Crystal; Space group; Case; Theory; Remark; Quadrupole coupling eQVzz/h of ⁹¹Zr [MHz]; Field-gradient asymmetry η
monoclinic ZrO2; P21/c; interstitial H, charge 0, spin 1/2, about C1 symmetry, nucleus: Zr with 7 O at 2.13 to 2.26 Å and 1 H at 2.36 Å, with the most spin; DFT-HSE06; "not checked against measurements; this charge is never the stable one"; -13.7; 0.67